Computed values

Q: What does HSE06-D3(BJ)//r2SCAN+rVV10 give for the reaction O-[C3H9Si]* + Ru(EtCp)2 → O-Ru(EtCp)* + [C3H9Si]EtCp (Ru(EtCp)2 = bis(ethylcyclopentadienyl)ruthenium) at a full inhibitor layer of (dimethylamino)trimethylsilane (bound by SiMe3(NMe2) + H* → SiC3H9* + C2H7N; 2.8 per nm²), less one molecule per cell, on amorphous SiO2 surface with an OH density of 4.1 nm⁻² (1.45 nm² supercell) (remark: not checked against measurements; a higher saddle may lie on the way; from a constrained structure, not a true saddle; one patch of a glass that a learned potential made; the slab has a lower form)?
A: The ΔE‡ relative to the separated reactants is 3.36 eV and the barrier height measured from the adsorbed state is 4.20 eV.

Task: estimate the rev-vdW-DF2//r2SCAN+rVV10 result for the reaction N-H* + Ru(EtCp)2 → N-Ru(EtCp)* + EtCpH (Ru(EtCp)2 = bis(ethylcyclopentadienyl)ruthenium) at a full inhibitor layer of butyltrihydroxysilane (bound by Si(nBu)(OH)3 + NH2* → SiC4H11O3* + NH3; 3.4 per nm²) on amorphous Si3N4 surface with 4.3 NH2 nm⁻² and 4.3 NH nm⁻² (1.16 nm² supercell) (remark: not checked against measurements; from a constrained structure, not a true saddle; its edge-sharing tetrahedra may be unusually reactive; one patch of a glass that a learned potential made; the slab has a lower form).
Answer: ΔE‡ relative to the separated reactants 5.74 eV, barrier height measured from the adsorbed state 6.61 eV and change in transition-state energy due to the inhibitor (inhibited − uninhibited, most favorable site on each) 4.12 eV

Task: estimate the rev-vdW-DF2//r2SCAN+rVV10 result for the reaction [C5H6O2]H* + Ru(EtCp)(dmpd) → [C5H6O2]Ru(EtCp)* + Hdmpd (Ru(EtCp)(dmpd) = (2,4-dimethylpentadienyl)(ethylcyclopentadienyl)ruthenium) at a full inhibitor layer of acetylacetone (enol) (bound by Hacac → C5H7O2* + ½ H2; 2.5 per nm²) on bare ruthenium(0001) (1.57 nm² supercell) (remark: not checked against measurements; the top may be a constrained point on the way into the layer).
Answer: ΔE‡ relative to the separated reactants 1.34 eV

Q: What does r2SCAN+rVV10 give for the reaction Mo(CO)6 → Mo(CO)6* (between the inhibitors) at a full inhibitor layer of butyl(dimethylamino)dimethylsilane (bound by SiMe2(nBu)(NMe2) → SiC8H20N* + ½ H2; 2.0 per nm²) on bare tungsten(110) (1.48 nm² supercell) (remark: not checked against measurements; the inhibitors move aside, over an unknown barrier; the top may be a constrained point on the way into the layer)?
A: The ΔE‡ relative to the separated reactants is 1.06 eV and the barrier height measured from the adsorbed state is 1.63 eV.